Calculated properties

β-Y2Si2O7 in C2/m, In substituting for Si, 1 in 6
functional: PBEsol
lattice constant a: 6.816 Å
lattice constant b: 9.155 Å
lattice constant c: 4.883 Å
mean distance from the doped site to its 4 nearest neighbours: 2.010 Å
change in volume per atom: 4.388 %

(100) tetragonal Ga$_3$AsSb$_2$ surface in I$\bar{4}$m2, 10.6 Å thick layer
functional: HSE06
electron affinity: 3.79 eV

(100) tetragonal Ni$_2$Fe surface in I4/mmm, 5.0 Å thick layer
functional: r²SCAN
density of states within about 0.2 eV of the Fermi level: 1.116 states/eV per atom
spin polarisation near the Fermi level: -70.03 %
largest spin moment on one atom: 3.103 μB

(11$\bar{2}$0) trigonal Zn$_2$CdS$_2$Se surface in P3m1, 7.9 Å thick layer
functional: PBE+D3(BJ)
electron affinity: 3.96 eV

(010) orthorhombic Al$_3$PAs$_2$ surface in Imm2, 6.0 Å thick layer
functional: PBE
mean distance to the nearest neighbour: 2.415 Å
distance between the film's outermost nuclei: 4.452 Å
shortest distance between two atoms: 2.388 Å

CrOBr in Pmmn, sheet, 2 layers
functional: LDA
electron affinity: 5.11 eV

(110) tetragonal ordered Sc$_{0.8}$In$_{0.2}$N surface in I4/mmm, 4.5 Å thick layer
functional: PBE
electron affinity: 2.71 eV

cubic CuIrBeLi in F$\bar{4}$3m, substitutional Pt on the Cu site (Pt$_{Cu}$), sublattice concentration 1/8
functional: PBEsol
substitution energy: -0.86 eV